We ran DFT-LDA on orthorhombic antipolar ZrO2 (space group No. 61, Pbca) containing strontium on 6.25% and tantalum on 12.5% of its cation sites (relaxed lattice parameters and positions (zero stress), one Zr26Ta4Sr2O64 SQS, no configurational averaging) (remark: not checked against measurements) and found that its energy relative to the polar orthorhombic Pca2_1 phase is -10.9 meV per formula unit.

We ran LAK on r2SCAN geometries on an O atom (bonded to 1 In, 1 Ga and 1 Zn; 2.83 Å from the defect) (the higher in coupling of 2 such) at an O vacancy holding two H (charge 0; as two H on metals; the missing O was bonded to 3 In and 1 Ga; nearest metals Ga at 1.9 Å, In at 2.3 Å, In at 2.4 Å, In at 2.8 Å and Zn at 3.3 Å) in reduced-density amorphous InGaZnO4 (ρ = 5.53 g cm⁻³) (remark: such values missed their lab check; a learned potential made the glass; includes a lasting rearrangement of the glass; the sign means little, as η is near 1) and found that its NQCC C_Q for ¹⁷O is 3.78 MHz.

When the band of the symmetric Si-C stretch of CH3 bonded to Si (mixed with the symmetric Si-O stretch of O bonded to two Si; one mode per cell) at the reacting site before the step O-SiMe3* + SiH2Cl2 → O-SiH2Cl* + SiMe3Cl (earlier: SiMe3(NMe2) binds at O-H and loses NMe2 as HNMe2) on (101) surface of α-cristobalite SiO2 with 4.9 Q³ silanols/nm² (supercell cross-section 1.6 nm²) is calculated with r2SCAN+rVV10 (remark: less sure, as it couples to atoms that were held), the band composition (share of the assigned motion) is 72 %.

When a Si dangling bond (backed by two O and one Si) with added Br near the interface of SiO2 on Si0.75Ge0.25(110) strained to Si (within non-crystalline SiO2, 1.4 Å from interface no. 1) is calculated with HSE06 hybrid DFT (remark: one site in one model; shallow levels aren't counted; a lower structure may be missing), the sole stable charge state within the Si0.75Ge0.25 band gap is 0.00 e.

We ran r2SCAN meta-GGA on interstitial O near the Al2O3/Si(001) interface (0.6 Å into the Si from interface 2, the lower (001) face of Si against Al2O3, bonded to 2 Si at charge 0, bonded to 2 Al at charge -2) (remark: one site in one model; one charge is only metastable; not converged with the cell's size; its depth differs with its charge; the same calculation in HSE06 missed its lab check) and found that its defect level (0/-1) above E_V of silicon is 1.69 eV and its defect level (0/-2) above E_V of silicon is 1.05 eV.

We ran r2SCAN+rVV10//rev-vdW-DF2 on WCl5_ad on the Si termination of tetragonal WSi2(112) already bearing I adatoms at an areal density of 5.6 nm⁻² (cell cross-section 1.24 nm^2) (remark: the same calculation in rev-vdW-DF2 missed its lab check on clean surfaces; the surface itself rearranges; the layer rearranges into a higher form than its reference, and a lower one may exist; the layer has a lower arrangement that the search missed; may include a further rebuilding of the surface; it binds differently on the clean surface) and found that its ΔΔE_ads vs. clean surface (positive = weaker binding) is 2.47 eV.

We ran optB86b-vdW on r2SCAN geometries on vacancy-mediated gallium diffusion in tetragonal titanium nitride Ti2N in P42/mnm (on the Ti sublattice, in a pair with one Ti vacancy) (remark: not checked against measurements; activation energies built on it missed their lab check) and found that its energy barrier for migration parallel to [001] is 2.27 eV, its upper bound on the 3D migration barrier is 2.38 eV and its maximum saddle-point energy of the dopant-moving jumps, with the lowest dopant–vacancy pair as zero is 2.27 eV.

When a C(i)-C(i) pair in 4H-SiC (4H polytype, charge state +1, point group Cs) is calculated with RPBE at r2SCAN's lattice, the d_min(C–C) at the defect is 1.338 Å.